crystal; symmetry; case; measured; method; remark; result
Sr6ZnFe2WO14; C2, no. 5; -; -; r2SCAN+U; -; mean atomic volume 13.0 Å³/atom
La9Rh2Te7; Immm, no. 71; -; -; r2SCAN+rVV10; -; magnetic moment per atom 0.00 μ_B/atom
ScZr2NbC2N2; R-3m; -; -; r2SCAN; -; formation energy from the elements -1.49 eV per atom
CrV2O4; I41/amd, no. 141; -; -; r2SCAN; -; "theoretical density 4.96 g cm⁻³; energy above the convex hull of competing phases 101 meV/atom; cohesive energy E_c 5.83 eV per atom; DOS at the Fermi level 0.38 per eV per atom"
AlPO4; I41/a, no. 88; -; AlPO4 (phase not stated): optical gap = 8.1 eV; HSE06; -; computed electronic band gap 7.08 eV
K2MgNb2O4F6; Fmm2, no. 42; -; -; r2SCAN+rVV10; -; formation energy from the elements -3.26 eV per atom
LiRhCdSn; F-43m, no. 216; -; -; RPBE; -; RPBE adsorption energy of H -0.10 eV
CsAg2VSe4; Ama2, no. 40; -; -; r2SCAN+rVV10; -; formation energy from the elements -0.72 eV per atom
SbSe2; C2/m, no. 12; -; -; r2SCAN+rVV10; -; mean atomic volume 29.5 Å³/atom
Hf4Ta8CuC10; P2/m, no. 10; -; -; r2SCAN; -; "theoretical density 13.69 g cm⁻³; cohesive energy E_c 8.08 eV per atom; DOS at the Fermi level 0.237 per eV per atom"
Co3SbTe2; Cmcm, no. 63; -; -; r2SCAN; -; incompressibility 91 GPa
BaLaAlTiO6; P4mm, no. 99; -; -; r2SCAN; -; "shear modulus 120 GPa; Young modulus 298 GPa"
AgCu2VTe4; P-42m, no. 111; -; -; r2SCAN+rVV10; -; "shear modulus 16 GPa; Young modulus 41 GPa"
AlRhO3; R3c, no. 161; (01-12) slab; -; r2SCAN; may be polar; surface energy 1.69 J/m²
Eu2B2O5; P-1, no. 2; -; -; r2SCAN; -; incompressibility 73 GPa
YNi4In; F-43m, no. 216; (100) slab; -; r2SCAN; -; r2SCAN energy change on adsorption of NH3 without dissociation -1.04 eV
La8AuTa7O32; P1, no. 1; (1-10) slab; -; r2SCAN; may be polar; surface energy 1.23 J/m²
Nb6IrSn; Pm-3, no. 200; -; -; r2SCAN; -; "shear modulus 85 GPa; Young modulus 224 GPa"
TaNbN2; P63mc, no. 186; (20-21) slab; -; r2SCAN; -; surface energy 2.68 J/m²
SrBAsO5; P31, no. 144; (10-10) slab; -; r2SCAN; -; surface energy 0.63 J/m²
Ag16Cd7Mn2Sn7Te24S6I2; Cm, no. 8; -; -; r2SCAN+rVV10; -; formation energy from the elements -0.26 eV per atom
TiTaC2; R-3m, no. 166; -; -; a learned potential, on slabs that it relaxed and DFT didn't; -; "area-weighted surface energy of the Wulff shape (MLIP-relaxed slabs, no DFT relaxation) 2.12 J/m²; fractional contribution of the dominant facet family to the Wulff surface area, using MLFF-relaxed rather than DFT-relaxed slabs 100 %; Wulff shape flatness (MLIP-relaxed slabs, no DFT relaxation) 1; Wulff shape elongation (MLIP-relaxed slabs, no DFT relaxation) 1; Wulff shape sphericity (MLIP-relaxed slabs, no DFT relaxation) 0.81"
Sr2NiTaO6; I4/m, no. 87; -; -; r2SCAN; -; formation energy from the elements -2.75 eV per atom
Th2Te3Se3; Pm, no. 6; -; -; r2SCAN; -; "theoretical density 6.78 g cm⁻³; energy above the convex hull of competing phases 19 meV/atom; cohesive energy E_c 4.70 eV per atom"
CaF2-type CoSi2; -; interstitial H; -; PBEsol; -; "binding energy of an extra hydrogen atom to the host lattice -0.65 eV; ΔV on adding one H atom 2.8 Å^3; total magnetic moment of the cell with one extra H atom relative to the pristine cell 0.00 μ_B"
CsRbSn2P2; Pmc21, no. 26; -; -; r2SCAN; -; formation energy from the elements -0.42 eV per atom
Zn20BeS20; P1; -; -; r2SCANh; -; "theoretical density 4.05 g cm⁻³; energy above the convex hull of competing phases 50 meV/atom"
TlAlAs2S5; P1, no. 1; (111) slab; -; r2SCAN; -; surface energy 0.20 J/m²
Cs4MgS3; P-1, no. 2; -; -; r2SCAN+rVV10; -; formation energy from the elements -1.39 eV per atom
Li13MgScZr6N14; P3; -; -; r2SCAN; -; mean atomic volume 10.2 Å³/atom
Mg6TiO8; C2/m; -; -; HSE06; -; magnetic moment per atom 0.00 μ_B/atom
Ni15VSi8O32; Cm, no. 8; -; -; r2SCAN+U; -; mean atomic volume 9.4 Å³/atom